| Compound | Symmetry | System | Functional | Remark | Result | experiment |
|---|---|---|---|---|---|---|
| SrLaTa2O3N3 | P1 | - | r2SCAN | - | frequency of the most intense IR-active phonon 636 1/cm; intensity of the strongest IR band 2775 km/mol; total IR intensity 22250 km/mol; highest longitudinal-optic (LO) polar mode frequency 964 1/cm | - |
| La2Hf2O7 pyrochlore | - | hole carriers | r2SCAN + spin-orbit coupling | - | thermopower at 600 K for a doping level of 1e+18 cm⁻³ 722 uV/K; thermopower at 600 K for a doping level of 1e+19 cm⁻³ 524 uV/K; thermopower at 600 K for a doping level of 1e+20 cm⁻³ 332 uV/K; thermopower at 600 K for a doping level of 1e+21 cm⁻³ 168 uV/K | - |
| majindeite (Mg2Mo3O8) | - | - | HSE06 + spin-orbit coupling | - | electrical conductivity per relaxation time σ/τ of the undoped material at 900 K 0.00014 ×10¹⁸ per Ω m s | - |
| spinel Y2MgSe4 | - | - | r2SCAN and r2SCAN+rVV10 | - | highest longitudinal-optic (LO) polar mode frequency 292 1/cm | - |
| Ca2Sn3O8 | P63mc | - | r2SCAN | - | first moment of the normalized calcium partial phonon density of states 235 1/cm; first moment of the normalized tin partial phonon density of states 203 1/cm; first moment of the normalized oxygen partial phonon density of states 436 1/cm | - |
| Ba4ZrN4 | P-1 | - | r2SCAN | - | Ba root mean square displacement (1D RMSD) at 0 K 0.041 Å; Zr root mean square displacement (1D RMSD) at 0 K 0.036 Å; N root mean square displacement (1D RMSD) at 0 K 0.071 Å | - |
| SrAg2RhF8 | P2/m | - | r2SCAN | may be too low, without LO-TO splitting | upper limit of the phonon spectrum 535 1/cm | - |
| AgBi2RuO6 | R3 | at 300 K | r2SCAN | - | upper cut-off frequency enclosing 50% of the integrated spectral thermal conductivity κ(ω) 32 1/cm; upper cut-off frequency enclosing 90% of the integrated spectral thermal conductivity κ(ω) 222 1/cm | - |
| gamma-P3N5 | - | negative charge carriers (e⁻) | r2SCAN + spin-orbit coupling | - | thermopower at 600 K for a doping level of 1e+18 cm⁻³ -674 uV/K; thermopower at 600 K for a doping level of 1e+19 cm⁻³ -476 uV/K; thermopower at 600 K for a doping level of 1e+20 cm⁻³ -279 uV/K; thermopower at 600 K for a doping level of 1e+21 cm⁻³ -98 uV/K | - |
| Sr3CaPtO6 | R-3c | - | r2SCAN | - | u_rms,∥c(Sr, 298 K) 0.076 Å; rms displacement of Sr perpendicular to c at 298 K 0.075 Å; u_rms,∥c(Ca, 298 K) 0.063 Å; rms displacement of Ca perpendicular to c at 298 K 0.077 Å; u_rms,∥c(Pt, 298 K) 0.052 Å; rms displacement of Pt perpendicular to c at 298 K 0.055 Å | - |
| coccinite (HgI2) | - | - | r2SCAN+rVV10 | - | energy above hull (E_hull) 0.0 meV/atom; cohesive energy (E_coh) 1.54 eV/atom; crystal density 6.25 g cm⁻³; formation energy per atom including spin-orbit coupling -0.329 eV/atom | cohesive energy 91.1 kcal/mol (298 K), density 6.257 g/cm³ (specific gravity), formation enthalpy -105 kJ/mol, or -0.363 eV/atom (red, 298.15 K) |
| BaLa2Te3 | P-3m1 | - | r2SCAN | - | a-axis resistivity at 300 K 48 uOhm cm; ρ_c(300 K) 93 uOhm cm | - |
| thenardite-type Cd2SiO4 | - | hole carriers | r2SCAN + spin-orbit coupling | - | thermopower at 300 K for a doping level of 1e+18 cm⁻³ 708 uV/K; thermopower at 300 K for a doping level of 1e+19 cm⁻³ 511 uV/K; thermopower at 300 K for a doping level of 1e+20 cm⁻³ 323 uV/K; thermopower at 300 K for a doping level of 1e+21 cm⁻³ 180 uV/K | - |
| kurgantaite (SrCaB5O9Cl·H2O) | - | - | r2SCAN | signs depend on the cell's orientation | electrooptic constant r42 2.82 pm/V; electrooptic constant r12 2.43 pm/V; electrooptic constant r62 -2.19 pm/V; electrooptic constant r51 1.41 pm/V; electrooptic constant r32 1.34 pm/V; electrooptic constant r13 1.23 pm/V | - |
| IrSbSe4 | C2/m | - | HSE06 + spin-orbit coupling | - | intrinsic carrier concentration at 600 K 1.3e+16 per cm³; intrinsic carrier concentration at 900 K 6.5e+17 per cm³ | - |
| TiP-type HfAs | P63/mmc | - | HSE06 + spin-orbit coupling | - | intrinsic Seebeck coefficient along the a axis at 300 K -18 uV/K; intrinsic Seebeck coefficient along the a axis at 600 K -23 uV/K; intrinsic Seebeck coefficient along the a axis at 900 K -22 uV/K; Seebeck coefficient S_c of the undoped material at 300 K -35 uV/K; Seebeck coefficient S_c of the undoped material at 600 K -50 uV/K; Seebeck coefficient S_c of the undoped material at 900 K -58 uV/K | - |
| CuCoGaO4 | Imma | - | r2SCAN+U and HSE06 | - | optical permittivity ε_opt 6.94; ionic dielectric constant 5.39; index of refraction 2.63; n_max − n_min 0.236; normal-incidence reflectivity from ε_∞ 0.202; electronic polarisability 11.4 Å³ per formula unit | - |
| CuFeP2O7 | P1 | - | r2SCAN+U | - | average phonon frequency 468 1/cm; T_D derived from the average phonon frequency 897 K; largest phonon DOS gap 195 1/cm; zero-point vibrational energy (ZPVE) 87.0 meV/atom; specific isochoric heat capacity c_v at T = 298 K 0.628 J/(g K) | - |
| CH3Cl3Te | P21/c | - | r2SCAN and r2SCAN+rVV10 | - | ε(0) 7 | - |
| TiFeAl2 | F-43m | at 600 K | r2SCAN | - | phonon thermal conductivity 6.6 W m-1 K-1; isotope-pure lattice thermal conductivity (LTC) 6.7 W m-1 K-1; lattice thermal conductivity at a grain size of 100 nm 5.7 W m-1 K-1; phonon thermal diffusivity D_ph 2.3 mm²/s; isochoric heat capacity per unit volume 2.91 MJ/(m³ K); anharmonic linewidth/frequency (heat-capacity-weighted, %) 2.7 | - |
| Na4SnO3 | Cc | hole carriers | r2SCAN + spin-orbit coupling | - | (PF/τ)_max (300 K) 7.9 ×10¹⁰ W/(m K² s); (PF/τ)_max (600 K) 15 ×10¹⁰ W/(m K² s); (PF/τ)_max (900 K) 16 ×10¹⁰ W/(m K² s) | - |
| AgMg2AlSe4 | I-42m | negative charge carriers (e⁻) | r2SCAN + spin-orbit coupling | - | thermopower at 300 K for a doping level of 1e+18 cm⁻³ -286 uV/K; thermopower at 300 K for a doping level of 1e+19 cm⁻³ -115 uV/K; thermopower at 300 K for a doping level of 1e+20 cm⁻³ -30 uV/K | - |
| Y3AlC3 | Pmma | - | r2SCAN+rVV10 | - | formation energy from the elements -0.5 eV/atom | - |
| PbC4NH5S2 | P-1 | negative charge carriers (e⁻) | r2SCAN + spin-orbit coupling | - | (PF/τ)_max (300 K) 12 ×10¹⁰ W/(m K² s); (PF/τ)_max (600 K) 18 ×10¹⁰ W/(m K² s); (PF/τ)_max (900 K) 17 ×10¹⁰ W/(m K² s) | - |